Crystal; Space group; Theory; Remark; Relative energy E_rel (reference: Imm2 ordering) [meV per atom]
GeSc2Se2Te2; C2; HSE06; doubtful: it includes the strain energy of another functional's geometry; -6.636